* AuSbTe (C2/c), temperature: 300, bands: hse06, carriers: holes, doping: 19: AMSET without the carriers' screening of phonons (r²SCAN's bands fitted to HSE06's, with spin-orbit coupling) 1/τ_POP (holes, pure crystal, 300 K) 4.8 per ps, p-type Seebeck coefficient S (10¹⁹ cm⁻³, 300 K, AMSET) 354 μV/K